Computed values

Crystal	Case	Functional	Remark	O 1s binding energy (referenced to the vacuum level of the adsorbate-free surface, calibrated to one measured line) [eV]	O 1s core-level shift with respect to the substrate line [eV]
hydroxylated m-HfO2(001) slab with 7.6 bridge-bonded OH per nm² of surface	surface O atom (bonded to 2 Hf, and to Hf of the adsorbate; 0.1 Å below the adsorbate-free surface's top heavy atom; O-Hf 2.07 to 2.14 Å, O-adsorbate Hf 2.02 Å; one of 2 alike) beside the adsorbed product of the step O-H* + (O)2Hf(NEtMe)2* → (O)3Hf(NEtMe)* + HNEtMe (earlier: Hf(NEtMe)4 binds at O-H and loses NEtMe as HNEtMe, then the grafted group loses NEtMe as HNEtMe to another O-H), adsorbate coverage of 0.95 per nm²	HSE06 ΔSCF on r²SCAN+rVV10 geometries	its lab check passed, but had no case like this; the product may have lower forms	535.10	-0.21
α-cristobalite SiO2(101) with 4.9 Q³ silanols/nm²	surface O atom (bonded to Si, and to Si of the adsorbate; level with the adsorbate-free surface's top heavy atom) beside the adsorbed product of the step O-SiH2(NEt2)* + O3 → O-SiH2(NEtCHMe-OOOH)* (earlier: SiH2(NEt2)2 binds at O-H and loses NEt2 as HNEt2), adsorbate coverage of 0.61 per nm²	PBEsol ΔSCF on r²SCAN+rVV10 geometries	its lab check passed, but had no case like this; the product may have lower forms	537.70	-0.24